As2BaCaLi2 (P-3m1), constrained to the Li2BaCaP2 lattice by PBEsol (remark: without LO-TO splitting) → ω_max(Γ) 436 cm-1
α-Ti (P63/mmc), +1.2% biaxial strain in the (10-10) plane by PET-MAD-S 1.6 (machine-learned potential) (remark: without LO-TO splitting) → ω_max(Γ) 172 cm-1
Al3AsSb2 (P3m1), at 0.5 gigapascals by r2SCAN (remark: without LO-TO splitting) → ω_max(Γ) 364 cm-1
Sc5In3N8 (Pmmm) by r2SCAN (remark: without LO-TO splitting) → ω_max(Γ) 626 cm-1
FeNbTi2V2 (C2/m) by HSE12s (remark: without LO-TO splitting) → ω_max(Γ) 393 cm-1
BaCdOSe (P63mc), -0.75% isotropic strain within the (0001) plane by PBEsol (remark: without LO-TO splitting) → ω_max(Γ) 503 cm-1
β-hafnium molybdate, (001) plane strained biaxially by +2%, remaining dimensions unchanged by PET-MAD-S 1.6 (machine-learned potential) (remark: without LO-TO splitting) → ω_max(Γ) 974 cm-1
NiMoO3 (R-3), +2% biaxial strain in the (0001) plane, other dimensions held by PBEsol (remark: without LO-TO splitting) → ω_max(Γ) 586 cm-1
NSc2 (P63mc), +3.6% isotropic strain within the (11-20) plane by HSE06 (remark: without LO-TO splitting) → ω_max(Γ) 453 cm-1
Au2MgYZn2 (P-3m1) by PET-OMat-S (machine-learned potential) (remark: without LO-TO splitting) → ω_max(Γ) 232 cm-1
δ′-niobium nitride (P63/mmc) by r2SCAN (remark: without LO-TO splitting) → ω_max(Γ) 664 cm-1
Lu2Si2O7 (Fd-3m) by HSE06 (remark: without LO-TO splitting) → ω_max(Γ) 811 cm-1